{"formula": "reaction Ru(C6H6)(chd)* → Ru(C6H6)* + chd* on Ru(0001) precovered with 7.5 NH per nm²", "case": "1.59 nm² cell, chd: 1,3-cyclohexadiene", "xc": "harmonic transition-state theory on optB88-vdW//rev-vdW-DF2", "remark": "the same calculation in rev-vdW-DF2 missed its lab check on clean surfaces' barriers; DFT didn't follow the whole path; may be too fast, as any rise to the separated fragments isn't counted", "log10 of the forward rate constant in s⁻¹ (200 °C)": -8.8, "log10 of the forward rate constant in s⁻¹ (300 °C)": -4.9, "log10 of the forward rate constant in s⁻¹ (400 °C)": -2.2, "log10 of the reaction probability per collision from the gas (300 °C, if the layer doesn't block it)": -13.8}
{"formula": "the reaction H2O* + O* → 2 OH* on Al-terminated Al3Ti(110)", "xc": "harmonic transition-state theory on r2SCAN+rVV10//rev-vdW-DF2", "remark": "the same calculation in rev-vdW-DF2 missed its lab check on barriers", "log10 of the forward rate constant in s⁻¹ (200 °C, per site at unit coverages)": 10.5, "log10 of the forward rate constant in s⁻¹ (300 °C, per site at unit coverages)": 10.7, "log10 of the forward rate constant in s⁻¹ (400 °C, per site at unit coverages)": 10.8, "log10 of the backward rate constant in s⁻¹ (300 °C, per site at unit coverages)": 9.2}
{"formula": "conversion of MoO(N(CH3)2) adsorbed on Mo(110) into surface-bound Mo(N(CH3)2) and one oxygen adatom", "xc": "harmonic transition-state theory on r2SCAN+rVV10//rev-vdW-DF2", "remark": "the same calculation in rev-vdW-DF2 missed its lab check on barriers; no saddle, as the path falls straight to the products", "log10 of the forward rate constant in s⁻¹ (200 °C)": 8.3, "log10 of the forward rate constant in s⁻¹ (300 °C)": 9.0, "log10 of the forward rate constant in s⁻¹ (400 °C)": 9.6, "log10 of the backward rate constant in s⁻¹ (300 °C, per site at unit coverages)": 9.4}
{"formula": "reaction Rh(C2H4)2(Cp)* + O* → Rh(cyclo[CCHCHCHCH])(C2H4)2* + OH* on Rh(111)", "xc": "harmonic transition-state theory on rev-vdW-DF2", "remark": "this method missed its lab check on barriers", "log10 of the forward rate constant in s⁻¹ (200 °C, per site at unit coverages)": 2.1, "log10 of the forward rate constant in s⁻¹ (300 °C, per site at unit coverages)": 4.1, "log10 of the forward rate constant in s⁻¹ (400 °C, per site at unit coverages)": 5.5, "log10 of the backward rate constant in s⁻¹ (300 °C, per site at unit coverages)": -8.8}